KO3Ru (#11)
functional: r2SCAN
density: 4.385 g/cm3
⟨dNN⟩: 2.028 angstrom
lattice parameter a: 6.670 angstrom
cell parameter along the b axis: 3.064 angstrom
c lattice constant: 7.230 angstrom
lattice angle β of the conventional cell: 105.3 degrees

CTe2 (#136), at 1.5 GPa
functional: r2SCAN+D3(BJ)
cell volume per atom: 31.8 Å³ per atom

Al3B2P3As2 (R3m)
functional: HSE06
calculated band gap: 1.24 eV

CoFe3Mo2 (#194)
functional: MACE-MPA-0 (machine-learned potential)
remark: without LO-TO splitting
top zone-centre optical mode: 308 cm-1

CdSnTe2 (#160)
functional: r2SCAN
calculated band gap: 0.81 eV

PuCu2Si2 (I4/mmm)
functional: MACE-MPA-0 (machine-learned potential)
E_f: -0.45 eV per atom

Kr (#194)
functional: HSE06+D3
calculated min. direct gap: 8.642 eV
hole conductivity effective mass (directional harmonic mean): 3.198 m₀
expt.: Kr (solid, Fm-3m): band gap 11.61 eV

AsAuSr (#194)
functional: PBEsol
stiffness matrix element C44: 29.32 GPa
Poisson's ratio νH in the Hill approximation: 0.258
polycrystalline P-wave velocity: 3.714 km s⁻¹
transverse wave speed cT in a polycrystalline solid: 2.122 km s⁻¹
ΘD (elastic): 242.9 K

Cs2I6Th (#225)
functional: MACE-MPA-0 (machine-learned potential)
E_f: -1.61 eV per atom

Al3HfPd4 (#166)
functional: PET-OMAD-S (machine-learned potential)
G_VRH: 44.63 GPa
isotropic Young's modulus in the Voigt–Reuss–Hill (VRH) scheme: 122.2 GPa
stiffness matrix element C11: 231.4 GPa
stiffness matrix element C12: 116.1 GPa
stiffness matrix element C13: 127.5 GPa
stiffness matrix element C33: 198.8 GPa

MnNPb2Sb (#123)
functional: PET-OMat-S (machine-learned potential)
remark: not the ground state; without LO-TO splitting
top zone-centre optical mode: 614 cm-1

CeSn (#63), on the lattice of CeGa
functional: PBEsol
magnetization M: 0.20 Bohr magnetons per atom

InNb2PdV2 (#35), -2.4% uniaxial strain along [010], other dimensions held
functional: r2SCAN
near-Fermi-level density of states (DOS, window half-width ≈ 0.4 eV): 0.742 states/eV per atom
energy difference ΔE with respect to the unstrained lattice: 9.033 meV per atom
applied uniaxial stress (σ > 0 for tension): -7.199 GPa

Bi2FeO6Ru (#123), at 20 GPa
functional: HSE06
magnetization M: 0.62 Bohr magnetons per atom

AlCo7 (#225), +1.5% biaxial strain in the (001) plane
functional: PBEsol
cell volume per atom: 10.7 Å³ per atom

S2Sn, sheet, +2.4% biaxial strain in its plane
functional: PBEsol
hole conductivity effective mass (directional harmonic mean): 0.491 m₀
energy difference ΔE with respect to the unstrained lattice: 11.70 meV per atom
average in-plane stress (tensile positive): 1.978 N/m

Cd2HgPbSe4 (#39)
functional: HSE06
E_f: -0.53 eV per atom

Ti3Ru4Ni2Al3 (P-3m1)
functional: TM
spin polarisation in the vicinity of the Fermi level: 9.77 %
largest atomic spin magnetic moment: 0.339 μ_B

RhRuTiTl (#216), on the lattice of TiRuRhAl
functional: HSE03
calculated band gap: 0.00 eV

CdSSeSn (#25), at 4 GPa
functional: HSE06
near-Fermi-level density of states (DOS, window half-width ≈ 0.2 eV): 0.138 states/eV per atom

ordered NaBr0.5I0.5 (#123)
functional: PBEsol
compression modulus: 19 GPa

RhCoNi2Al4 (Amm2)
functional: PET-OMat-S (machine-learned potential)
remark: without LO-TO splitting
top zone-centre optical mode: 388 cm-1

Co3Fe2Pt (#156)
functional: HSE06
near-Fermi-level density of states (DOS, window half-width ≈ 0.2 eV): 0.378 states/eV per atom
spin polarisation in the vicinity of the Fermi level: -40.27 %
largest atomic spin magnetic moment: 3.368 μ_B

CrS (#194)
functional: r2SCAN
remark: not the ground state; doubtful
Fermi-surface average of vF: 2.822 10⁵ m/s

Al2Ga3N4P (#160)
functional: r2SCAN
lattice parameter a: 3.261 angstrom
c lattice constant: 40.75 angstrom
density: 4.649 g/cm3
⟨dNN⟩: 1.958 angstrom
shortest Ga nearest-neighbour distance: 1.941 angstrom
distance from gallium to the furthest atom in its first coordination sphere: 1.988 angstrom

Cu2S3SeSnZn (#9), +3% biaxial strain in the (001) plane, other dimensions held
functional: r2SCAN
near-Fermi-level density of states (DOS, window half-width ≈ 0.4 eV): 0.316 states/eV per atom
energy difference ΔE with respect to the unstrained lattice: 15.87 meV per atom
average in-plane normal stress (+ tensile, − compressive): 3.923 GPa

I6MnNa2 (#225)
functional: PBEsol
cell volume per atom: 35.3 Å³ per atom

IrO2 (Pa-3), +1.5% biaxial strain in the (001) plane
functional: PET-OMat-S (machine-learned potential)
energy difference ΔE with respect to the unstrained lattice: 6.236 meV per atom
average in-plane normal stress (+ tensile, − compressive): 6.611 GPa

Br2HfI4In2 (#12)
functional: HSE06
remark: doubtful
hole conductivity effective mass (directional harmonic mean): 0.816 m₀

Hg2S4TeZn3 (#44)
functional: PET-OMat-S (machine-learned potential)
compression modulus: 55 GPa

CsScMnI6 (P312), +3% biaxial strain in the (0001) plane, other dimensions held
functional: PBEsol
largest atomic spin magnetic moment: 4.332 μ_B
magnetocrystalline anisotropy energy (positive for an easy axis): 0.011 meV per atom
uniaxial magnetocrystalline anisotropy constant Ku (positive for easy axis): 0.035 MJ/m³
μ_orb of the most magnetic element: 0.029 μ_B
energy difference ΔE with respect to the unstrained lattice: 7.063 meV per atom
average in-plane normal stress (+ tensile, − compressive): 0.819 GPa

Cu5Pt3 (#123)
functional: BEEF-vdW
remark: doubtful: it includes the strain energy of another functional's geometry
E_f: -0.09 eV per atom